{"compound": "Al3PSb2", "space_group": "Pmm2", "method": "GGA-PBEsol", "lowest optical phonon at the zone centre (negative if imaginary) [cm⁻¹]": 50.25, "mean lattice thermal conductivity at 300 K [W/(m K)]": 18.47, "mean lattice thermal conductivity at 300 K with a single isotope of each element [W/(m K)]": 18.73}